Simulation summary

Calculations on F migration by the interstitial mechanism in TiSi2 (space group Cmcm) with DFT (r2SCAN) (remark: not checked against measurements) yield a migration barrier for diffusion within the (010) plane (without zero-point energy) of 0.43 eV and a migration barrier for diffusion within the (010) plane (with zero-point energy) of 0.41 eV.